Computed values

Within PBEsol, orthorhombic HfNbN<sub>2</sub> (space group #59) is found to have a volume per atom of 11 A^3/atom.
Within SevenNet-l3i5 (machine-learned potential), a (110)-oriented tetragonal SrMgScCd surface (space group #99) (10.4 Å thick layer) is found to have a surface energy γ of 0.4 J m-2.
a (100)-oriented α-diniobium carbide surface (space group #62) (21.7 Å thick layer) was studied in PBE, where its E<sub>vac</sub> − E<sub>F</sub> equals 3.3 eV.
Within PBEsol, N substituting for O (next to 1 Fe and 1 Ta) in Ba2FeTaO6 (space group P4/mmm) (16.7% N) is found to have a lattice parameter a of 4.037 angstrom, a c-axis lattice parameter of 7.914 angstrom, a ⟨d⟩ from the doped site to its 2 NNs of 1.907 angstrom and a change in cell volume per atom of -2.806 %.
Within HSE03, phosphorus incorporated on the germanium sublattice (P<sub>Ge</sub>) (next to 4 Si) in trigonal SnSiGe<sub>2</sub> (space group #156) (1/16 substitution) is found to have a calculated energy gap between occupied and unoccupied states of 0.000 eV.
a (100)-oriented tetragonal BaAl<sub>2</sub>Te<sub>4</sub> surface (space group #97) (4.2 Å thick layer) was studied in PBEsol, where its nearest-neighbor distance averaged over all atoms equals 2.760 angstrom, its distance between the top and bottom atomic planes of the slab equals 2.817 angstrom and its shortest nearest-neighbor distance equals 2.636 angstrom.
Within PBE, a (100)-oriented tetragonal ZrCuSiAs surface (space group #129) (5.5 Å thick layer) is found to have an E<sub>vac</sub> − E<sub>F</sub> of 4.6 eV.
Within PBEsol, the (001) surface of TaW2 (space group Fmmm) (20.2 Å film) is found to have an E<sub>vac</sub> − E<sub>F</sub> of 4.9 eV.
Within HSE06@PBE, monoclinic Al<sub>2</sub>PSb (space group #8) is found to have a calculated minimum direct band gap of 1.586 eV.
A (11-20) film of AlBN2 (about 8 Å thick ({110} on the underlying cubic axes)) was studied in r²SCAN, where its electron affinity χ equals 2.2 eV.
Within PBE+D4, a (0001)-oriented corundum-type gallium oxide surface (11.2 Å thick layer) is found to have a calculated bandgap of 2.8 eV. Experimentally, bulk Ga2O3 (α, corundum, R-3c) has a band gap of 5.1 eV.
tetragonal In<sub>2</sub>AlSb<sub>3</sub> (space group #119) was studied in PET-OMAD-S (machine-learned potential), where its E<sub>f</sub> equals -0.1 eV per atom.
Selenium incorporated on the phosphorus sublattice (Se<sub>P</sub>) in cubic diiridium phosphide (Ir<sub>2</sub>P) (space group #225) (1/8 substitution) was studied in PBEsol (remark: doubtful: it includes the strain energy of another functional's geometry), where its substitutional energy equals 3.1 eV.
Within PBEsol, zinc-blende CdS (space group F-43m) is found to have a lattice parameter a of 5.832 angstrom, a ρ of 4.837 g/cc, a nearest-neighbor distance averaged over all atoms of 2.526 angstrom and an average distance from S to its 4 nearest neighbors of 2.526 angstrom. Measurements on it find a = 5.82 Å (cubic, X-ray diffraction) and a density of 4.82 g/cm³ (cubic).
A neutral Ge vacancy in Sn2CGe (space group R3m) (28-atom cell) was studied in PBE+D3(BJ), where its near-Fermi-level density of states (DOS, window half-width ≈ 0.4 eV) equals 0.182 states/eV per atom.
Be2BrCl3 (space group Cm) was studied in PBE+D3(BJ), where its E<sub>f</sub> equals -1.4 eV per atom.
Gold incorporated on the platinum sublattice (Au<sub>Pt</sub>) in tetragonal platinum(II) oxide (1/16 substitution) was studied in r²SCAN (remark: doubtful), where its ⟨d⟩ from the doped site to its 4 NNs equals 2.203 angstrom.
Within PBE+D3, a sheet of BiSbSeTe2 (space group R3m) (2 layers) (remark: doubtful) is found to have an electron affinity χ of 4.4 eV.
Within PBE+D3(BJ), a (11-20)-oriented wurtzite gallium phosphide surface (3.8 Å thick layer) is found to have an electron affinity χ of 3.8 eV. Experiment gives GaP (cubic, F-43m) an electron affinity of 3.8 eV.
orthorhombic WMoSi<sub>4</sub> (space group #67) was studied in rSCAN, where its near-Fermi-level density of states (DOS, window half-width ≈ 0.4 eV) equals 0.100 states/eV per atom.
Within MACE-MPA-0 (machine-learned potential), CdZnGeO4 (space group Imma) is found to have an E<sub>f</sub> of -1.6 eV per atom.
Within SevenNet-0 (machine-learned potential), the (110) surface of V2WTi (space group Fm-3m) (4.3 Å film) is found to have a surface energy γ of 2.4 J m-2.
A neutral hydrogen interstitial defect (H<sub>i</sub>) in 4H-zinc sulfide (calculated in a cell of 32 atoms) was studied in PBEsol (remark: doubtful: the moment doesn't fit the electron count, so bands are partly filled on this k-mesh), where its total magnetic moment per cell equals 0.889 μB and its largest local spin magnetic moment μ<sub>spin</sub> equals 0.183 μB.
Within PBE, the (11-20) surface of Al3AsSb2 (space group P3m1) (10.6 Å film) (remark: doubtful: it includes the strain energy of another functional's geometry) is found to have a surface energy γ of 0.6 J m-2.
Within r²SCAN, TaMo2N3 (space group R32) is found to have a ρ of 11.08 g/cc, a nearest-neighbor distance averaged over all atoms of 2.192 angstrom, a lattice parameter a of 5.021 angstrom, a c-axis lattice parameter of 8.544 angstrom, an average distance from Mo to its 6 nearest neighbors of 2.201 angstrom and an average distance from Ta to its 6 nearest neighbors of 2.190 angstrom.
O substituting for N (next to 4 Ga) in GaAlNP (space group P3m1) (under +0.8% of biaxial strain in the (0001) plane, 25% O) was studied in r2SCAN+rVV10, where its calculated energy gap between occupied and unoccupied states equals 0.000 eV.
Within LDA, a sheet of rhombohedral GST124 (GeSb<sub>2</sub>Te<sub>4</sub>) (space group #160) (1L) is found to have an energy of cleavage of 0.3 J m-2.
orthorhombic Ti<sub>2</sub>IrCo<sub>2</sub>Al (space group #38) was studied in PET-OMat-S (machine-learned potential), where its bulk modulus B equals 175 GPa.
a (11-20)-oriented rhombohedral MgCdTe<sub>2</sub> surface (space group #160) (13.9 Å thick layer) was studied in PBE, where its nearest-neighbor distance averaged over all atoms equals 2.797 angstrom, its distance between the top and bottom atomic planes of the slab equals 12.12 angstrom and its shortest nearest-neighbor distance equals 2.757 angstrom.
Within LDA, Pd3Pt2NiSiGe2 (space group Pm) (remark: doubtful: it includes the strain energy of another functional's geometry) is found to have a mixing energy relative to Pd<sub>3</sub>Pt<sub>2</sub>NiGe<sub>3</sub> and Pd<sub>3</sub>Pt<sub>2</sub>NiSi<sub>3</sub> in the Pm structure of 2.181 meV/atom.
A neutral iridium vacancy (V<sub>Ir</sub>) in orthorhombic TiIrSi (space group #62) (24-atom host supercell, chemical potentials taken from the elemental phases) was studied in PBE (remark: doubtful: it includes the strain energy of another functional's geometry), where its formation energy E<sub>f</sub> equals 2.7 eV.
A sheet of 2H-WSSe (space group #186) (1L) was studied in PBE (remark: doubtful), where its E<sub>vac</sub> − E<sub>VBM</sub> equals 5.6 eV.